First-principles data

Within vdW-DF-cx, V substituting for W in Rb3NaW2O8 (space group P-3m1) (1 in 6) is found to have a net spin magnetic moment per cell of 1 μ_B and a highest spin moment of any atom of 0.417 μ_B.
Cu incorporated on the Co sublattice (site 4 of 5) in Co5 Ni1 Pd2 (space group R3m, no. 160) (20% Cu-doped) was studied in PBEsol+DMFT, where its max. long-lived d moment (PM state) equals 1.369 μ_B and its instantaneous d-shell moment (maximum over sites) equals 1.798 μ_B.
Al4 Cu5(110) surface (space group I4/mmm, no. 139) (22.2 Å thick film) was studied in BEEF-vdW, where its workfunction equals 4.68 eV.
A neutral Mg vacancy in Cr1 Mg1 Pd6 (space group P4/mmm, no. 123) (32-atom supercell, referenced to the pure elements) was studied in r²SCAN, where its defect formation enthalpy ΔH_f equals 3.17 eV.
Within r²SCAN, Hg incorporated on the In sublattice in In1 Mg2 Pt1 Sr1 (space group I4mm, no. 107) (1-in-5 replacement) is found to have a density of electronic states g(E) within roughly 0.4 eV on either side of the Fermi level of 0.490 states/eV per atom.
Cl6 Cs1 Re1(11-20) surface (space group R-3, no. 148) (4.7 Å thick film) was studied in r²SCAN, where its ionisation energy equals 6.53 eV.
Within r²SCAN, Ir1 Ni5 (space group C2/m, no. 12) is found to have a density of electronic states g(E) within roughly 0.2 eV on either side of the Fermi level of 1.112 states/eV per atom, a near-E_F spin polarization of -69.11 % and a highest spin moment of any atom of 0.876 μ_B.
C3 Hf3 N2 Nb2(110) surface (space group I4/mmm, no. 139) (9.0 Å thick film) was studied in r²SCAN, where its workfunction equals 2.95 eV.
Within GGA-PBEsol, the (11-20) surface of CaRuO3 (space group R-3c) (11.0 Å film) is found to have a workfunction of 4.61 eV.
O substituting for S (site 1 of 2) in BaCu2GeS4 (space group P3121) (1 in 36) was studied in r²SCAN (remark: doubtful: the result may have an error that comes from the set-up or the analysis), where its mean dopant–neighbour distance over the 3 closest atoms equals 2.300 angstrom.
Cl6 Ge1 Li2 Pb1 (space group R3, no. 146) was studied in HSE06, where its theoretical largest E_g near the Fermi energy equals 4.762 eV and its theoretical highest occupied to lowest unoccupied eigenvalue gap equals 4.762 eV.
diamond-cubic Ge (space group Fd-3m) was studied in r²SCAN, where its theoretical largest E_g near the Fermi energy equals 0.360 eV and its theoretical highest occupied to lowest unoccupied eigenvalue gap equals 0.360 eV.
Hf2Fe2IrRhAl2 (space group P-4m2) was studied in HSE12, where its theoretical E_g equals 1.51 eV.
Within BEEF-vdW, Ni substituting for Al in LaYAl2 (space group Fm-3m) (1 in 16) (remark: doubtful) is found to have a substitution energy of 0.59 eV.
Ca1 La2 O6 Zr1(010) surface (space group P21/c, no. 14) (12.0 Å thick film) was studied in GGA-PBEsol, where its theoretical E_g equals 3.38 eV.
Within r²SCAN, F incorporated on the O sublattice in Mg1 O1 Sr3 (space group Pm-3m, no. 221) (1-in-8 replacement) is found to have a substitution energy of -0.27 eV.